Computed values

compound; space group; case; theory; remark; result
clean GaP(001)-2×4 with mixed dimers; -; reaction InCl(g) → InCl* (adsorption of a growth species), 2.36 nm² supercell; rev-vdW-DF2//r²SCAN+rVV10; not checked against measurements; adsorption energy (negative if bound) -1.22 eV
a rearranged form of fluorinated rutile TiO2(110), with terminal F and bridging F; -; 1.15 nm² cell; r²SCAN+rVV10; sensitive to the slab's thickness; "E_HOMO of the slab's top half (vs. vacuum level) -9.17 eV; LUMO level of the upper half of the slab relative to vacuum -6.19 eV"
reaction cyclo[C(CH3)(Si)CHCHCHCH]* → (MeCp)* + Si* on Si-terminated PtSi(011) (axes b < a < c); -; -; optB88-vdW//rev-vdW-DF2; the same calculation in rev-vdW-DF2 missed its lab check; activation barrier relative to the adsorbed reactant 0.62 eV
reaction Rh(C2H4)2(acac)(g) + 9/2 CH3OH(g) → Rh(s) + Hacac(g) + 9/2 HCHO(g) + 4 CH4(g); -; Hacac: acetylacetone (enol), acac: acetylacetonate; CCSD(T) with measured sublimation enthalpies; -; 298 K reaction enthalpy -0.13 eV
gas-phase reaction SiH3(NHiPr) → SiH4 + HN=CMe2; -; -; ωB97M(2)//PBE0-D3(BJ); not checked against measurements; single-step enthalpy barrier at 298 K 306.9 kJ/mol
rock-salt TiN; Fm-3m; r2SCAN structure; PBEsol + Boltzmann transport with a constant mean free path; the same calculation in r2SCAN missed its lab check; ordinary R_H at 295 K (low-field limit, negative if electron-like) -0.874 ×10⁻¹⁰ m³/C
vapor-phase conversion of WOCl4 and Al(CH3)3 into WO(CH3)Cl3 and Al(CH3)2Cl by exchange of ligands; -; -; ωB97X-D3(BJ); -; "length of the first reactant's tungsten–chlorine bond undergoing reaction 2.28 Å; Mayer bond order of the first reactant's reacting tungsten–chlorine bond 1.10; Hirshfeld atomic charge on tungsten in reactant 1 0.69 e; Al–C interatomic distance for the bond undergoing reaction in the second reactant 1.96 Å; Mayer bond order (MBO) of the reactive Al–C bond in the second reactant 1.05; Hirshfeld partial charge on the Al atom of the second reactant 0.59 e"
Ru(0001) with adsorbed SiF2; -; -; detailed balance with unit sticking on RPBE//rev-vdW-DF2; the same calculation in rev-vdW-DF2 missed its lab check on binding energies; "log10 of the rate constant for desorption in s⁻¹ at 200 °C -6.5; log10 of the rate constant for desorption in s⁻¹ at 300 °C -2.5; log10 of the rate constant for desorption in s⁻¹ at 400 °C 0.3"
bare Si(001)-2×1 surface with one Ge atom occupying the closest equivalent top-layer position that has no bond to the site; -; reaction SiH4(g) → SiH3* + H* (dissociative adsorption) at the two atoms of one dimer (bare Si and bare Si), 2.36 nm² surface cell; r²SCAN+rVV10; -; "bond distance of the new Si-Si bond in the product state 2.34 Å; H-Si internuclear distance across the new bond in the optimized product structure 1.49 Å"
gas-phase fragmentation Cr(PF3)⁺ → PF3⁺ + Cr; -; -; ωB97M-V//ωB97X-D3(BJ); not checked against measurements; fragmentation energy at 0 K 5.45 eV
reaction CN* → C* + N* on Si-terminated CoSi2(111) precovered with 16.1 Si per nm²; -; surface cell area 1.12 nm²; RPBE//rev-vdW-DF2; "not checked against measurements; the surface itself rearranges; the products may have a lower form, or attract"; ΔE_rxn (species adsorbed separately) 1.96 eV
BN; F-43m; under uniaxial tension along [100], all other stress components relaxed; r2SCAN meta-GGA; -; "minimum phonon frequency over q-points commensurate with a small supercell at a tensile strain of 22.5% (excluding acoustic modes at Γ, imaginary given as negative) 12.05 THz; minimum phonon frequency over q-points commensurate with a small supercell at a tensile strain of 25% (excluding acoustic modes at Γ, imaginary given as negative) 9.06 THz"
CaF2; Fm-3m; slip by 1/2[1-10] on (111), between atomic planes 1.57 Å apart; LDA on r²SCAN geometries; not checked against measurements; γ_us (normal relaxation only) 1089 mJ/m²
α-cristobalite SiO2(101) with 4.9 F per nm²; -; "surface Si atom (bonded to 4 O; 2.4 Å below the surface's top heavy atom; one of 4 alike)"; r²SCAN+rVV10; -; "min. Si-O bond distance 1.61 Å; maximum Si–O bond length 1.62 Å"
the gas-phase reaction InHBr2 → InHBr + Br; -; -; r²SCAN-D4//PBE0-D3(BJ); not checked against measurements; DH_298 (bond dissociation enthalpy) 327.5 kJ/mol
L12 TaIr3; -; -; r²SCAN + Boltzmann transport; this method missed its lab check; "phonon-limited electron mean free path at 295 K, calculated as ρλ divided by the phonon-limited resistivity 17.8 nm; current-weighted electron mean free path at 295 K 21.8 nm"